Calculated properties

Q: What does r2SCAN+rVV10 give for interstitial chlorine in orthorhombic antimony selenide (remark: the guest may have taken a host atom's site)?
A: The chlorine Bader net charge at a total defect charge of +3 is -0.61 e and the chlorine Bader net charge at a total defect charge of +1 is -0.64 e.

Q: What does harmonic transition-state theory on r2SCAN+rVV10//rev-vdW-DF2 give for the reaction Ir(CH2CHCHCH2)(Cp)* → Ir(CH2CHCHCH2)* + (Cp)* on Ir(111) precovered with 5.6 NH per nm² (1.61 nm² cell) (remark: the same calculation in rev-vdW-DF2 missed its lab check on clean surfaces' barriers; the layer has a lower arrangement that the search missed; counts from the reactant's rearranged layer; the top may be too high, as its layer is in a higher form than the reactant's; the search may have missed a lower arrangement of the layer; DFT didn't follow the whole path; may be too fast, as any rise to the separated fragments isn't counted)?
A: The log10 of the reactive sticking coefficient at 300 °C, neglecting site blocking by the layer is -16.5.

Task: estimate the rev-vdW-DF2 result for the band of the Hf-O stretch of OH bonded to Hf (the higher in wavenumber of 2 such; one mode per cell) at the reacting site before the step Hf-O-H* + SiMe3(NMe2) → Hf-O-SiMe3* + HNMe2 (earlier: HfCl4 binds at O-H and loses Cl as HCl, then H2O replaces the grafted group's Cl with OH, releasing HCl (three times)) on (101)-oriented alpha-cristobalite SiO2 with 4.9 Q3 Si-OH surface sites per nm² (1.6 nm² cell) (remark: such values missed their lab check in r2SCAN+rVV10; less sure, as it couples to atoms that were held).
Answer: wave number (harmonic) 681 1/cm

Q: What does ωB97X-D3(BJ) give for an intermediate of the gas-phase ligand exchange ScCp2Cl + AlH3 → ScHCpCl + AlH2Cp (singlet, with both the old and the new bonds)?
A: The distance between the Sc and C atoms whose bond is broken in the reaction is 2.48 angstrom, the Sc–C Mayer BO (bond cleaved in the reaction) is 1.42, the distance between the Al and H atoms whose bond is broken in the reaction is 1.64 angstrom, the Al–H Mayer BO (bond cleaved in the reaction) is 0.59, the Sc–H distance (bond formed in the reaction) is 1.96 angstrom and the Mayer bond index of the Sc-H bond that the reaction creates is 0.36.

Task: estimate the binary-encounter-Bethe (BEB) theory on G0W0 levels//ωB97X-D3(BJ) result for gaseous SbOCl (name: chlorooxoantimony) (remark: not checked against measurements).
Answer: incident electron energy at maximum ionization cross section 70 eV

Task: estimate the DFT-r2SCAN result for a near-interface V_O–H complex for SiO2 on strain-relaxed Si0.5Ge0.5(001) (0.0 Å into the amorphous SiO2 from interface 1) (remark: one site in one model; one charge is only metastable; the same calculation in HSE06 missed its lab check).
Answer: thermodynamic charge transition level ε(0/-1) referenced to the Si0.5Ge0.5 valence band maximum -0.06 eV

Task: estimate the harmonic transition-state theory on r2SCAN+rVV10//rev-vdW-DF2 result for MoF6* → MoF5* + F* on Mo(110) precovered with 14.3 Al/nm² (1.12 nm² cell) (remark: the same calculation in rev-vdW-DF2 missed its lab check on clean surfaces' barriers; an adsorbed state may be short-lived; the saddle is mainly another motion than the bond's breaking; may be too fast, as any rise to the separated fragments isn't counted).
Answer: log10(kf/s⁻¹) at 200 °C 5.7, log10(kf/s⁻¹) at 300 °C 6.8 and log10(kf/s⁻¹) at 400 °C 7.5

Q: What does RPBE//r2SCAN+rVV10 give for the reaction O-H* + Hf(NEtMe)4 → O-Hf(NEtMe)3* + HNEtMe (first ligand exchange) on hydroxylated In2O3 (bixbyite) (111), 3.4 bridging OH/nm^2 (1.78 nm² cell) (remark: r2SCAN+rVV10 missed its lab check on barriers; a barrierless path may exist; the path ends above the lowest product, and the step's own rise may be far lower)?
A: The Ea,overall incl. desorption (largest energy increase from any state to a later one) is 1.15 eV.